ZnCN2 (space group I-42d) by derived from HSE06, and from the study of self-trapping (r2SCAN+rVV10, with the carrier's self-interaction removed), with any spin-orbit correction -> theoretical bandgap with any SOC correction, minus the depth of the hole polaron level 4.02 eV
orthorhombic Cs2AgNbSe4 (space group Fddd, No. 70) by r2SCAN+rVV10 -> net magnetic moment μ 0.00 μB/atom
luzonite Ga<sub>0.75</sub>Al<sub>0.25</sub>As (space group P-43m), Si substitutional on Ga by the study of a defect (r2SCAN, against HSE06's band edges) -> formation energy of the defect with the Fermi level at mid-gap, under growth conditions that favour it 0.41 eV
(110)-oriented monoclinic GeC<sub>6</sub>As<sub>2</sub>H<sub>18</sub>Cl<sub>4</sub> surface (space group P2<sub>1</sub>/c) by r2SCAN+rVV10 -> surface energy per unit area 0.16 J m-2